Compound  Case  Theory  Remark  Initial-state O 1s binding-energy shift (relative to its element's mean in the defect-free film) [eV]  Initial-state O 1s binding-energy shift (relative to the same atom without the defect) [eV]
a-InGaZnO₄ model prepared by cooling at 270 K/ps  O atom (bonded to 1 In and 2 Ga; to 2 Ga and 1 Zn without the defect; 2.66 Å from the defect) at interstitial H (charge +1; as a hydroxyl; nearest metals Ga at 2.4 Å, Zn at 2.4 Å, Zn at 2.6 Å, Zn at 2.9 Å and Zn at 3.2 Å)  r²SCAN  not checked against measurements; a learned potential made the glass; without the cell's charged background, about 0.2 eV higher per unit of positive charge; with the core hole its sign may differ  0.08  -0.35